the a-ZrO2/crystalline Ni3Os interface was studied in r²SCAN (remark: a learned potential made the glass), where its work function of the metal surface exposed by separating the interface equals 5.134 eV and its work of adhesion Wad for rigid separation equals 1.696 J/m².

a film of Nb3Ga on 6H-SiC(0001) was studied in r2SCAN with HSE06 band edges (remark: this method failed its lab check), where its Schottky barrier to the conduction band equals 0.73 eV and its Schottky barrier to the valence band equals 2.18 eV.

Within r2SCAN+rVV10, R-3m Th3N4(01-15) on Pnma Bi2S3(100) is found to have an interfacial work of separation of 0.95 J/m², a minimum atom–atom distance between film and substrate of 2.16 Å and an interface dipole potential step ΔV of -0.88 eV.

Ta2Te3(20-1) covered by MoC(10-11) was studied in r2SCAN+rVV10, where its interfacial work of separation equals 1.16 J/m², its minimum atom–atom distance between film and substrate equals 2.71 Å and its contact potential difference Φ(MoC) − Φ(Ta2Te3) equals -0.77 eV.

Sr3V2O8(0001) covered by InSe(0001) [P63/mmc] was studied in r2SCAN+rVV10, where its interfacial work of separation equals 0.26 J/m², its minimum atom–atom distance between film and substrate equals 3.19 Å and its interface dipole potential step ΔV equals 0.45 eV.

Within r²SCAN, the a-Al2O3/largely disordered Zn3Ir interface, with 4.5 interfacial O atoms per nm² (remark: a learned potential made the glass) is found to have a work function of the metal surface exposed by separating the interface of 5.015 eV.

Within r2SCAN+rVV10, MoO3(100) covered by AlSb(110) is found to have an interfacial work of separation of 0.97 J/m², a minimum atom–atom distance between film and substrate of 1.72 Å and an interface dipole potential step ΔV of -2.17 eV.

RbAu(100) covered by VIr3(100) was studied in r2SCAN+rVV10, where its minimum atom–atom distance between film and substrate equals 2.74 Å and its interface dipole potential step ΔV equals 1.21 eV.

Within r2SCAN+rVV10, MgB7(011) covered by SrSn2As2(0001) is found to have a minimum atom–atom distance between film and substrate of 2.34 Å and an interface dipole potential step ΔV of -1.40 eV.

Nb(110) deposited on YB-terminated aluminium diboride-type YB2(11−21) was studied in r2SCAN+rVV10 (remark: this method failed its lab check), where its interfacial work of separation equals 3.68 J/m², its Wad (capped at 2γ_metal) equals 3.68 J/m² and its contact angle equals 61 deg.

P-4m2 AlGaAs2(100) [zincblende (110)] on I-42d CdSiAs2(110) was studied in r2SCAN+rVV10 with HSE06 band edges (remark: not checked against measurements), where its VBO (AlGaAs2 relative to CdSiAs2) equals -0.06 eV and its CBO (AlGaAs2 relative to CdSiAs2) equals 0.23 eV.

Within r2SCAN+rVV10, triclinic HfZrO4(001) [baddeleyite (001)] covered by TiAl3(112) (remark: this method failed a lab check: work of separation) is found to have an interfacial work of separation of 1.89 J/m².

Within r²SCAN, a film of α-FeSi2 on AlSb(110) is found to have an interfacial energy of 1.92 J/m².

cubic GeTe(110) covered by BeS(110) was studied in r2SCAN+rVV10, where its interfacial work of separation equals 0.24 J/m², its minimum atom–atom distance between film and substrate equals 3.34 Å and its interface dipole potential step ΔV equals 0.03 eV.

Within r2SCAN+rVV10, Na2PtO2(001) covered by Cs(110) (remark: this method failed a lab check: work of separation) is found to have an interfacial work of separation of 0.41 J/m².

Within r2SCAN+rVV10 with HSE06 band edges, the NbRh3(111)/SrCu2O2(100) interface (remark: this method failed a lab check: a barrier's change between two metals on one substrate) is found to have a Schottky barrier to the conduction band of 1.66 eV and a Schottky barrier to the valence band of 1.44 eV.

the SiGe3–a-Hf0.9Ti0.1O2 interface was studied in r²SCAN (remark: a learned potential made the glass; this method failed its lab check), where its insulator mass density ρ equals 8.658 g/cc and its ε∞ of the gate dielectric equals 4.245.

Within r2SCAN+rVV10 with HSE06 band edges, the BaNb4O6(001)/AlGaAs2(100) [zincblende (110)] interface (remark: this method failed a lab check: a barrier's change between two metals on one substrate) is found to have a Schottky barrier to the conduction band of 1.14 eV and a Schottky barrier to the valence band of 0.61 eV.

the ML MoTe2–a-SiZrO4 interface was studied in dielectric-dependent PBE0 (remark: a learned potential made the glass; this method failed its lab check), where its theoretical electronic band gap of the insulating layer equals 7.308 eV.

a Si3Ge(112) [diamond structure (110)]/Ga2AsP(112) [zincblende (110)] junction was studied in HSE06 (remark: not checked against measurements), where its VBO (Si3Ge relative to Ga2AsP) equals 0.29 eV and its CBO (Si3Ge relative to Ga2AsP) equals -0.63 eV.

Within r2SCAN+rVV10 with HSE06 band edges, the PdS2/MoTe2 vdW heterojunction (remark: this method failed a lab check: barrier for holes) is found to have a VBO (MoTe2 relative to PdS2) of 1.082 eV.

AlIr on amorphous ZrO2 was studied in r²SCAN (remark: a learned potential made the glass), where its work function of the metal surface exposed by separating the interface equals 4.291 eV and its work of adhesion Wad for rigid separation equals 2.887 J/m².

Within r2SCAN+rVV10 with HSE06 band edges, the Ta5Si3(211)/BaBr2(100) interface (remark: this method failed a lab check: a barrier's change between two metals on one substrate) is found to have a Schottky barrier to the conduction band of 1.68 eV and a Schottky barrier to the valence band of 3.51 eV.

I-42d CdSnP2(100) on I-42d ZnSnP2(100), fit 2 was studied in r2SCAN+rVV10 (remark: not checked against measurements), where its VBO (CdSnP2 relative to ZnSnP2) equals -0.07 eV and its CBO (CdSnP2 relative to ZnSnP2) equals -0.53 eV.

La(001) deposited on B-terminated CuAl2-type Ta2B(001) was studied in r2SCAN+rVV10, where its interfacial work of separation equals 2.70 J/m², its Wad (capped at 2γ_metal) equals 1.68 J/m², its contact angle equals 0 deg and its separation between the metal and substrate slabs equals 2.06 Å.

Within r2SCAN with HSE06 band edges, Zr2Si on CdTe(001) (remark: this method failed its lab check) is found to have a Schottky barrier to the conduction band of 0.73 eV and a Schottky barrier to the valence band of 0.51 eV.

a PbSe(110)/HfSiO4(100) junction was studied in r2SCAN+rVV10 with HSE06 band edges, where its VBO (PbSe relative to HfSiO4) equals 3.87 eV.

a film of Nb3Rh on α-Ga2O3(11-20) was studied in r2SCAN with HSE06 band edges (remark: this method failed its lab check), where its Schottky barrier to the conduction band equals 0.42 eV and its Schottky barrier to the valence band equals 4.20 eV.

the Sb(01-15)/Sr2Si(001) interface was studied in r2SCAN+rVV10 with HSE06 band edges (remark: this method failed a lab check: a barrier's change between two metals on one substrate), where its Schottky barrier to the conduction band equals 0.38 eV and its Schottky barrier to the valence band equals 0.41 eV.

Within r2SCAN+rVV10, TiAl(101) deposited on wolframite-type InTaO4(−111) (remark: this method failed its lab check) is found to have an interfacial work of separation of 2.30 J/m², a Wad (capped at 2γ_metal) of 2.30 J/m² and a contact angle of 83 deg.

ML MoTe2 covered by cubic ZrO2(111) was studied in r2SCAN+rVV10 (remark: an idealized interface; this method failed its lab check), where its inverse interfacial capacitance density in the optical limit equals 5.9 m²/F and its ΔEOT (frozen ions) equals 2.0 Å.

Within r2SCAN+rVV10 with HSE06 band edges, the monoclinic MoO2(010)/GaS(0001) interface (remark: this method failed a lab check: a barrier's change between two metals on one substrate) is found to have a Schottky barrier to the conduction band of 2.12 eV and a Schottky barrier to the valence band of 0.15 eV.